Within DFT (PBEsol), the In_Ir defect in AuIrRhZn3Zr3 [P3] (sublattice concentration 1/6) is found to have a density of electronic states g(E) within roughly 0.4 eV on either side of the Fermi level of 0.583 states/eV per atom.
Within DFT (PBEsol), the Bi_Ta defect in C15 TaV2 [Fd-3m] (x_Bi = 12.5%) is found to have a density of electronic states g(E) within roughly 0.4 eV on either side of the Fermi level of 1.089 states/eV per atom.
Within r2SCAN meta-GGA, Hf6In2Pt [P-62m] is found to have a density of electronic states g(E) within roughly 0.4 eV on either side of the Fermi level of 0.832 states/eV per atom.
Within DFT (PBEsol), the Pb_Al defect in Al2LaY [Fm-3m] (sublattice concentration 1/16) is found to have a density of electronic states g(E) within roughly 0.4 eV on either side of the Fermi level of 0.481 states/eV per atom.
Within DFT (PBEsol), the Ga_Al^0 defect in AlCaGa3 [I4mm] (supercell size: 25 atoms) is found to have a density of electronic states g(E) within roughly 0.4 eV on either side of the Fermi level of 0.243 states/eV per atom.
Within r2SCAN meta-GGA, the Re_Hf defect in NaCl-type CHf (sublattice concentration 1/16) is found to have a density of electronic states g(E) within roughly 0.4 eV on either side of the Fermi level of 0.252 states/eV per atom.
The Ge_Bi defect (site 2 of 2) in Bi2IrLiO6 [R3] (sublattice concentration 1/6) was studied in BLYP, where its density of electronic states g(E) within roughly 0.4 eV on either side of the Fermi level equals 0.410 states/eV per atom.
The V_As^0 defect in As2HfNi2 [P-3m1] (supercell size: 30 atoms) was studied in DFT (PBEsol), where its density of electronic states g(E) within roughly 0.4 eV on either side of the Fermi level equals 0.615 states/eV per atom.